crystal	space group	system	functional	result
InPdCd<sub>2</sub>	F-43m, No. 216	-	WC	volume per atom 18.6 Å³/atom
wurtzite InAs	P63mc	-1% biaxial strain in the (0001) plane	GFN1-xTB (tight binding)	E<sub>strained</sub> − E<sub>unstrained</sub> 1.506 meV/atom; average in-plane stress (tensile positive) -0.865 GPa
AgCsF<sub>2</sub>	R-3m, No. 166	-	DFT-PBE	volume per atom 20.9 Å³/atom
HfTiZr2O8	I-42m	-	DFT-PBE	calculated band gap 3.41 eV